Crystal, Space group, Functional, Result
Mg5Hf7Zr2N14, C2/m, DFT (r2SCAN), volumetric mass density 9.16 g/cm³; energy relative to competing phases 31 meV per atom; cohesion energy 6.43 eV per atom; density of states at the Fermi energy 0.18 per eV per atom
orthorhombic LaVO2F, "Pnma, No. 62", r2SCAN+U, volumetric mass density 6.03 g/cm³; energy relative to competing phases 139 meV per atom
Ni3Mo2O6, C2/m, r2SCAN+U, volumetric mass density 6.56 g/cm³; energy relative to competing phases 94 meV per atom
V4Mn3Al, R3m, DFT (r2SCAN), volumetric mass density 6.21 g/cm³; cohesion energy 4.24 eV per atom; density of states at the Fermi energy 0.51 per eV per atom
Sn3TaO8, Immm, DFT (r2SCAN), volumetric mass density 7.57 g/cm³; energy relative to competing phases 98 meV per atom; cohesion energy 5.47 eV per atom; density of states at the Fermi energy 0.16 per eV per atom
rhombohedral Cs4Mg7Ge6Sb10, "R3c, No. 161", r2SCAN+rVV10, volumetric mass density 4.61 g/cm³; energy relative to competing phases 111 meV per atom; cohesion energy 2.86 eV per atom
orthorhombic ZnAlAsSe, "Pmm2, No. 25", r2SCAN+rVV10, volumetric mass density 4.51 g/cm³; cohesion energy 3.47 eV per atom
monoclinic Lu2GeO5, "C2/c, No. 15", DFT (r2SCAN), volumetric mass density 7.73 g/cm³; energy relative to competing phases 19 meV per atom; cohesion energy 6.48 eV per atom
AgScP2S6, P-31c, r2SCAN+rVV10, volumetric mass density 3.18 g/cm³; energy relative to competing phases -38 meV per atom; cohesion energy 4.08 eV per atom
tetragonal Pb3Mn2V2SiO12, "I41/acd, No. 142", r2SCAN+U, volumetric mass density 6.56 g/cm³; energy relative to competing phases 14 meV per atom
tetragonal CaBeGe, "P4/nmm, No. 129", DFT (r2SCAN), volumetric mass density 3.62 g/cm³; energy relative to competing phases 66 meV per atom; cohesion energy 3.70 eV per atom; density of states at the Fermi energy 0.10 per eV per atom
monoclinic Li2LuCu2Te4, "C2/m, No. 12", r2SCAN+D4, volumetric mass density 6.34 g/cm³; energy relative to competing phases 24 meV per atom; density of states at the Fermi energy 0.29 per eV per atom
monoclinic TiMoC2, "C2/m, No. 12", DFT (r2SCAN), volumetric mass density 6.83 g/cm³; energy relative to competing phases 125 meV per atom; cohesion energy 6.89 eV per atom; density of states at the Fermi energy 0.33 per eV per atom
HfGe, Pnma, DFT (r2SCAN), volumetric mass density 11.49 g/cm³; cohesion energy 5.81 eV per atom; density of states at the Fermi energy 0.169 per eV per atom
cubic CsBaYWO6, "F-43m, No. 216", DFT (r2SCAN), volumetric mass density 7.04 g/cm³; energy relative to competing phases 71 meV per atom; cohesion energy 6.11 eV per atom
rhombohedral LuCu6Ta7O22, "R-3, No. 148", DFT (r2SCAN), volumetric mass density 8.42 g/cm³; energy relative to competing phases 47 meV per atom; cohesion energy 6.52 eV per atom